Simulation summary

Calculations on Ti₆C₅ in C2/m with r²SCAN yield a bulk modulus of 215 GPa.
Calculations on La2O2(O2) in Immm with r²SCAN yield a bulk modulus of 98 GPa.
Calculations on LiNaC₁₂ in Pmmm with r²SCAN yield a bulk modulus of 146 GPa.
With r²SCAN+rVV10, we obtain for MgHf3S6 in C2/m a bulk modulus of 65 GPa.
Calculations on CuCdPtTiO6 in P2221 with r²SCAN+rVV10 yield a bulk modulus of 187 GPa.
Calculations on AlCuSeS in I2₁2₁2₁ with r²SCAN yield a bulk modulus of 80 GPa.
Calculations on ZrSc₂N₂ in P3̄m1 with r²SCAN+D4 yield a bulk modulus of 143 GPa.
With r²SCAN, we obtain for CdHgI₄ in P1̄ a bulk modulus of 9 GPa.